With r2SCAN, we obtain for barium silver mercury oxide (BaAg2Hg2O4) (space group P4/nbm) an O2 release energy of 1.27 eV per molecule and a first-stage gravimetric O2 release capacity of 2.0 %.

With r²SCAN+rVV10, we obtain for Co7Pt3 intermetallic (space group C2/m) a theoretical electronic band gap of 0.00 eV.

With r²SCAN+rVV10, we obtain for Sc2SiSe (space group I41/amd) a magnetization M of 0.00 μB/atom.

With HSE06, we obtain for CaTi(BO3)2 (space group R-3) a theoretical electronic band gap of 4.91 eV.

Experimentally, BiNbO4 (phase not stated) has a density of 7.297 g/cm³ (from XRD lattice parameters). Calculations on bismuth niobium oxide (BiNbO4) (space group P-1) with r2SCAN yield a theoretical density of 7.36 g/cm³, a decomposition energy (negative if stable) of 7 meV atom⁻¹ and a crystal binding energy relative to isolated atoms of 5.62 eV per atom.

With r2SCAN, we obtain for the neutral Lu vacancy in lutetium zirconium oxide (Lu2ZrO5) (space group C2/c) a change in net spin moment caused by a single vacancy of 1 Bohr magnetons.

Calculations on AlZn2O2N (space group Cmc21) with r²SCAN+rVV10 yield a theoretical density of 5.05 g/cm³, a decomposition energy (negative if stable) of 45 meV atom⁻¹ and a crystal binding energy relative to isolated atoms of 4.64 eV per atom.

With r2SCAN, we obtain for Mg in an interstitial position in zirconium nitride (Zr4N5) (space group C2/m) (remark: with one Zr atom pushed out of its site) an insertion voltage for a single Mg atom of 0.49 V and a relaxation volume Ω_rel of an interstitial magnesium atom of -1.6 Å^3.

Calculations on the (130) surface of Hf3CP (space group Cmcm) with r2SCAN yield a specific surface energy of 1.86 J/m².

With r2SCAN, we obtain for the (102) surface of La6CoPb2 intermetallic (space group Amm2) (slab: large) an E_ads(H) from r2SCAN of -0.91 eV, an E_ads(S) from r2SCAN of -3.74 eV and an E_ads(H) − E_ads(S) (r2SCAN) of 2.83 eV.

Calculations on magnesium zirconium carbide (Mg3Zr5C) (space group P63/mcm) with r2SCAN (remark: the magnetic order is undecided) yield a magnetization M of 0.07 μB/atom.

With PBEsol, we obtain for BaPdBi intermetallic (space group Pnma) a volume per atom of 27.5 Å³/atom.

With r2SCAN, we obtain for Fe13Co2 intermetallic (space group C2/m) a theoretical electronic band gap of 0.00 eV.

With G0W0 with spin-orbit coupling, we obtain for lead zirconium fluoride (PbZrF6) (space group Cmme) a theoretical electronic band gap of 7.62 eV.

In the lab, VLuO4 (I41/amd) shows a band gap of 3.8 eV (single crystal). With HSE06, we obtain for zircon-type VLuO4 (space group I41/amd) a theoretical minimum direct energy gap of 4.48 eV.

Calculations on V in dilute solid solution in Ta24VW7 intermetallic (space group Fmmm) with r2SCAN yield a dopant solution energy of 0.11 eV, a dissolution energy per dopant atom at saturation of 0.37 eV, a change in supercell volume induced by a single dopant atom of -1.1 Å^3 and a dopant–vacancy binding energy of 0.08 eV.

Calculations on In4GeSb2Te (space group I-42m) with r²SCAN+rVV10 yield a magnetization M of 0.00 μB/atom.

Calculations on HgAg2GeTe3S (space group Cm) with r²SCAN+rVV10 yield a theoretical density of 6.48 g/cm³, a decomposition energy (negative if stable) of 37 meV atom⁻¹ and a crystal binding energy relative to isolated atoms of 2.84 eV per atom.

Calculations on PdSiSe3 (space group C2/m) with G0W0 from r²SCAN (with r²SCAN's spin-orbit coupling added) yield a theoretical minimum direct band gap (G0W0+SOC) of 2.24 eV and a theoretical difference between the direct and fundamental band gaps (G0W0+SOC) of 0.24 eV.

With r2SCAN, we obtain for scandium aluminum germanide (ScAlGe) (space group Cmcm) a magnetization M of 0.00 μB/atom.

Calculations on the (131) surface of rubidium terbium silver telluride (RbTb2Ag3Te5) (space group Cmcm) with r²SCAN+rVV10 yield a specific surface energy of 0.49 J/m².

With r2SCAN, we obtain for the (100) surface of CuAsTe (space group Pnma) an E_ads(H) from r2SCAN of 0.77 eV, an E_ads(S) from r2SCAN of 0.32 eV and an E_ads(H) − E_ads(S) (r2SCAN) of 0.45 eV.

With r2SCAN, we obtain for BaMnCuAs2 (space group I-4m2) a magnetization M of 0.80 μB/atom.

Calculations on calcium gold antimonide (Ca2Au3Sb) (space group Pmm2) with r2SCAN yield a modulus of rigidity of 25 GPa and a Young's modulus of elasticity of 67 GPa.